{"formula": "decomposition of surface-bound CHCHC(CHC)CHC to surface-bound CCHC(CHC)CHC and hydrogen adatom on Co(0001)", "xc": "rev-vdW-DF2", "transition-state C–H bond length for the bond being broken [angstrom]": 1.65, "transition-state imaginary-mode wavenumber with immobile slab atoms, sign dropped [cm^-1]": 758, "net Bader charge of the adsorbate at the transition state [e]": -1.65, "ZPE difference between transition state and initial state [eV]": -0.13}
{"formula": "one Co atom on defect-free freestanding single-layer 1T-PtSe2", "case": "saddle-point geometry for through-sheet diffusion", "xc": "r²SCAN+rVV10", "atom-to-midplane distance of the sheet [angstrom]": 0.00, "net Bader charge of Co [e]": 0.71, "Hirshfeld moment on Co [μ_B]": 2.10, "net spin magnetization [μ_B]": 3, "d_min(Co–Se) [angstrom]": 2.27, "d_min(Co–Pt) [angstrom]": 2.30}